Ga$_2$Se$_2$Te$_2$Zn [C2] was studied in r²SCAN+rVV10 shifted to the HSE06 gap, where its calculated offset of the absorption onset above the band gap equals 0.49 eV, its direct absorption onset at α = 10 μm⁻¹ equals 2.74 eV, its α at 589 nm (direct transitions only) equals 0.71 per μm and its ideal solar cell efficiency for a 0.5 μm thick absorber with direct absorption only equals 16.6 %.
Co$_2$Ni$_3$ [I4/mmm] was studied in r2SCAN, where its magnetization M equals 1.18 μB/atom.